Within GGA-PBEsol, rhombohedral HfZr₄O₁₀ (space group R3̄m) (remark: without LO-TO splitting) is found to have a maximum zone-center phonon frequency (no LO-TO splitting) of 634 1/cm.

trigonal CdHgSSe (space group P3m1) (-3% (0001) biaxial strain) was studied in r²SCAN (remark: without LO-TO splitting), where its maximum zone-center phonon frequency (no LO-TO splitting) equals 266 1/cm.